- SnCdO2 [No. 25]: PBE+D3(BJ) volume 16.5 Å³ per atom
- NiCo [No. 221]: MACE-MPA-0 (machine-learned potential) formation energy per atom 0.15 eV/atom